Q: What does RPBE give for NO adsorbed on bare Pt(111) (coverage 0.94 per nm², intact)?
A: The shortest bond from adsorbate N to surface Pt is 2.09 Å.